the gas-phase reaction OsO3 → OsO2 + O was studied in a collision-limit estimate on ωB97M(2)//PBE0-D3(BJ) (remark: not checked against measurements), where its log10 of the upper limit to the high-pressure-limit rate constant (s⁻¹) at 200 °C equals -49.3, its log10 of the upper limit to the high-pressure-limit rate constant (s⁻¹) at 300 °C equals -37.6 and its log10 of the upper limit to the high-pressure-limit rate constant (s⁻¹) at 400 °C equals -29.3.

Within hybrid DFT (HSE06), interstitial Ir in 4H-SiC (P63mc) (net spin 1 μB at charge 0 and 0 μB at charge -1) (remark: such energies were too low in their lab check) is found to have a vertical optical emission energy, conduction band to defect, charge 0 before capture of 0.61 eV, a Franck-Condon photoionization energy for electron release from charge -1 of 1.68 eV, a vertical emission energy for radiative capture of a hole by the defect in charge state -1 of 1.46 eV and an E_abs for hole photoemission to the valence band from q = 0 (vertical) of 2.53 eV.

Within ωB97X-D3(BJ), gaseous CHBrI⁻ (singlet, anion of: bromoiodomethyl radical) is found to have a ZPE of 0.380 eV.

Within DD-PBE0 on HSE06 geometries, the V(Zn)–In(Zn) pair in B4 ZnO (charge 0, spin 1/2, about C1 symmetry, nucleus: O with 4 Zn at 1.96 to 1.98 Å, 3.0 Å from the atom with the most spin) is found to have a ¹⁷O Fermi contact term of -4.07 MHz, an anisotropic ¹⁷O hyperfine coupling constant b (A∥ = a + 2b) of -6.10 MHz, a C_Q(¹⁷O) of -0.50 MHz and a Voronoi spin population of the atom of 0.033 electrons.